Formula & System & Method & Remark & Result \\
\hline
non-crystalline InGaZnO₄ formed by cooling at 270 kelvin per picosecond & Zn atom (bonded to 4 O; 2.83 Å from the defect) at an O vacancy (charge 0; the missing O was bonded to 1 In, 1 Ga and 2 Zn; nearest metals In at 1.6 Å, Zn at 1.8 Å, Ga at 2.3 Å, Zn at 2.8 Å and Ga at 3.4 Å) & r2SCAN meta-GGA & such values missed their lab check; a learned potential made the glass & quadrupole coupling C_Q of ⁶⁷Zn 21.7 MHz; field-gradient asymmetry η 0.42 \\
amorphous mixed oxide of indium, gallium and zinc in the atomic proportions 1:3:6 & Zn atom (bonded to 4 O at 1.91 to 2.02 Å) (the higher in coupling of 2 such), quenched, defect-free, sample ID 1 & LAK on r2SCAN geometries & such values missed their lab check; a learned potential made the glass; the sign means little, as η is near 1 & quadrupole coupling C_Q of ⁶⁷Zn 17.0 MHz \\
amorphous mixed oxide of indium, gallium and zinc in the atomic proportions 3:1:1 & Zn atom (bonded to 4 O; 3.14 Å from the defect) at interstitial H (charge -1; as a hydroxyl; nearest metals In at 2.7 Å, In at 2.8 Å, In at 2.9 Å, Ga at 2.9 Å and Zn at 3.1 Å) & HSE06 on r2SCAN geometries & such values missed their lab check; a learned potential made the glass; it may ionize in a larger cell; metals trap two of the electrons, and in HSE06 such forms are almost never as stable as charge +1; includes a lasting rearrangement of the glass & quadrupole coupling C_Q of ⁶⁷Zn 32.0 MHz \\
amorphous ternary oxide containing indium and zinc in a mole ratio of 1 to 3 & Zn atom (bonded to 4 O; 1.99 Å from the defect) at an O vacancy (charge +2; the missing O was bonded to 1 In and 4 Zn; nearest metals Zn at 2.0 Å, Zn at 2.0 Å, In at 2.3 Å, Zn at 2.8 Å and Zn at 2.9 Å) & HSE06 on r2SCAN geometries & such values missed their lab check; a learned potential made the glass & quadrupole coupling C_Q of ⁶⁷Zn -20.9 MHz \\
amorphous mixed oxide of indium, gallium and zinc in the atomic proportions 5:1:3 & Zn atom (with a share of the trapped electrons; neighbours O at 1.98, 2.06, 2.09 and 2.22 Å; nearest metal In at 2.55 Å; 2.3 Å from the defect) at an O vacancy holding one H (charge -1; as H on metal; the missing O was bonded to 2 In, 1 Ga and 1 Zn; nearest metals Ga at 2.0 Å, In at 2.2 Å, In at 2.2 Å, Zn at 2.3 Å and In at 3.4 Å) & HSE06 on r2SCAN geometries & such values missed their lab check; a learned potential made the glass; it may ionize in a larger cell; metals trap two of the electrons, and in HSE06 such forms are almost never as stable as charge +1 & quadrupole coupling C_Q of ⁶⁷Zn -8.0 MHz; field-gradient asymmetry η 0.20 \\